Computed values

wurtzite Al<sub>0.67</sub>Sc<sub>0.33</sub>N(0001) film sandwiched between two Mo(110) electrodes under short-circuit boundary conditions, 8 cation planes thick, ordered alloy with zigzag chains of the rarer cation, bcc Mo strained to fit the film, single domain, with Si in place of all the outermost cations at its top interface / r2SCAN+rVV10 (remark: not checked against measurements; an interface reacted) / difference in average electron barrier height of the two interfaces (polarization up minus down) 0.45 eV / areal energy difference ΔE/A (polarised up minus polarised down) -0.30 J/m^2 / top-electrode voltage needed to cancel the built-in energy bias between the two polarities, to first order 0.14 V